crystal, system, method, remark, result
beta-gallium(III) oxide, "carbon-iron pair (CO–FeGa), ground-state structure at each charge state q", DD-r²SCAN, the pair may not be bound; the supercell may bias an open shell's anisotropy; not checked against measurements, "rate of change of formation energy with (001) in-plane biaxial tensile strain at charge 0 -287 meV/%; formation energy change per unit tensile strain under [100] uniaxial stress, defect charge 0 -128 meV/%"
a free-standing (-101) film of 8 cation layers cut from monoclinic (P21/c) HfO2, with 3 NH3 taken up on each face per 35 Å² cell, r²SCAN on r²SCAN+rVV10 geometries, not checked against measurements, "surface energy (mean of both faces, relative to the crystal and free NH3 at 0 K) 0.28 J/m2; E − E_ref (ref.: bulk monoclinic P21/c with isolated NH3 at 0 K) 76.3 meV per cation"
InP (F-43m) with As on 6.25% of the P sites (1.2×10²¹ cm⁻³), "periodic array of neutral dopants, at the undoped r2SCAN+rVV10 lattice, site symmetry -43m", DFT-r2SCAN, not checked against measurements, average first-shell distance around arsenic 2.609 Å; off-centre displacement of arsenic 0.00 Å; average first-shell distance around the replaced atom in the undoped lattice 2.549 Å
gaseous Fe(CO)3(PF3), name: tricarbonyl(trifluorophosphine)iron, ωB97X-D3(BJ), a ground state's spin is unsure, shortest Fe–C bond length (central atom to ligand) 1.836 Å; maximum Fe–C distance (central atom to ligand) 1.865 Å; Fe–P separation 2.122 Å; smallest angle subtended at iron by two bonded carbon atoms 100 °; θ_max(C–Fe–C) 151 °; smallest angle between Fe–C and Fe–P bonds at the same Fe atom 96 °
cubic scandia, "molybdenum interstitial defect (Mo(i)), dopant-favourable growth limit, μ_Mo − μ_Mo(elemental) = 0 eV", r²SCAN with HSE06 band edges, a lower state may be missing; an unsure finite-size correction; not checked against measurements, defect formation energy at the valence band maximum (q = +6) -8.67 eV; defect formation energy at the valence band maximum (q = +5) -7.74 eV; defect formation energy at the valence band maximum (q = +4) -6.42 eV; defect formation energy at the valence band maximum (q = +3) -4.79 eV; defect formation enthalpy with the Fermi energy at midgap 3.75 eV
argutite (germania), "aluminum-aluminum pair (AlGe–AlGe), defect charge 0, total spin 1, approximate point group Cs", r²SCAN on HSE06 geometries, -, net spin magnetization summed over all Al sites -0.02 electrons; net spin magnetization summed over all Ge sites -0.05 electrons; net spin magnetization summed over all O sites 2.07 electrons
lattice diffusion of Ru in fcc Ir, -, RPBE, the same calculation in r2SCAN missed its lab check, energy of substitutional Ru above the most favourable Ru configuration there 0.00 eV
zircon-type hafnium orthosilicate, "titanium-vacancy pair (TiHf–VO), charge -2, spin 1, about Cs symmetry, nucleus: Hf with 7 O at 2.07 to 2.27 Å, 3.28 Å from the atom with the most spin", PBEsol on HSE06 geometries, -, spin density integrated over the atom's Voronoi cell 0.105 electrons